Computed values

transition-state theory on rev-vdW-DF2//r2SCAN+rVV10 (no better than guessing on published processes) predicts that the initial uptake of tetrakis(tert-butoxo)hafnium after the inhibitor 3-hexyne (100 Pa; a layer with a one-molecule gap in each cell wherever it stays) on bare Cu(111) as against amorphous HfO2 with 6.7 × 10¹⁴ OH/cm² (precursor partial pressure 10 Pa) (remark: this method missed its lab check on sticking probabilities; first steps on ideal surfaces, not a film's selectivity; one patch of a glass that a learned potential made; the limits are for a further step that takes 1 s or no time; this approach missed its lab check on selectivity; uptake on Cu(111) is rough) has a lower bound on the uptake rate on Cu(111) relative to that on HfO2 at 350 °C, as log10 of -9.4 and an upper bound on log10 of the uptake-rate ratio, Cu(111) to HfO2, at 350 °C of -5.1.